Computed values

Calculations on Ba₂TiSnO₆ (P4mm) with rigid-ion Morse (force field) (remark: doubtful) yield a volume of 13.4 Å³/atom.
Calculations on AlVGe2 (R3m) (at 20 GPa) with LDA yield a volume of 13.0 Å³/atom.